{"compound": "Ba4Li3AgP4", "space_group": "Imm2", "method": "HSE06", "E_form [eV per atom]": -1.0}
{"compound": "BaSb2Al2O7", "space_group": "R32, #155", "system": "-2.4% uniaxial strain parallel to [11-20]", "method": "GGA-PBEsol", "remark": "without LO-TO splitting", "ω_max(Γ) [cm-1]": 967}
{"compound": "Zn2Ag4Si2Se3S5", "space_group": "P1, #1", "method": "rev-vdW-DF2", "remark": "doubtful: it includes the strain energy of another functional's geometry", "E_form [eV per atom]": -0.5}
{"compound": "SbAsOS2", "space_group": "Cmc21, #36", "method": "BEEF-vdW", "remark": "doubtful: it relaxed to a cell whose proportions differ from the given one's by over 8%", "electron effective mass m* [mₑ]": 0.37}
{"compound": "CuHfN2", "space_group": "P3m1", "method": "GGA-PBEsol", "E_form [eV per atom]": -0.7}
{"compound": "AlAgTe2", "space_group": "R-3m, #166", "method": "GGA-PBEsol", "remark": "without LO-TO splitting", "ω_max(Γ) [cm-1]": 269}
{"compound": "PdBa2O4", "space_group": "Cmmm, #65", "method": "SevenNet-l3i5 (machine-learned potential)", "E_form [eV per atom]": -1.6}
{"compound": "Pt3TiZr2GeSi2", "space_group": "Imm2, #44", "method": "GGA-PBEsol", "volume per atom [A^3/atom]": 18}
{"compound": "Ga2ZnBaGe", "space_group": "I-4m2, #119", "method": "r2SCAN+rVV10", "mean density of states in a window of roughly ±0.2 eV centred on E_F [states/eV per atom]": 0.305, "isotropically averaged Drude plasma energy [eV]": 4.053, "in-plane Drude plasma frequency [eV]": 4.555, "Drude plasma frequency for light polarized along c [eV]": 2.787, "product of resistivity and electron mean free path, averaged over directions [10⁻¹⁶ Ω m²]": 20.95, "ρ_0λ within the basal plane [10⁻¹⁶ Ω m²]": 16.98}
{"compound": "Al2Co", "space_group": "Fm-3m, #225", "system": "with the lattice vectors of PtAl2", "method": "vdW-DF-C09", "remark": "without LO-TO splitting", "ω_max(Γ) [cm-1]": 249}
{"compound": "Zn2PdTi", "space_group": "F-43m, #216", "method": "HSE12", "mean density of states in a window of roughly ±0.2 eV centred on E_F [states/eV per atom]": 0.316, "average band velocity magnitude at E_F [10⁵ m/s]": 4.645}
{"compound": "L12 FeNi3", "space_group": "Pm-3m, #221", "method": "PET-OMat-S (machine-learned potential)", "remark": "without LO-TO splitting", "ω_max(Γ) [cm-1]": 278}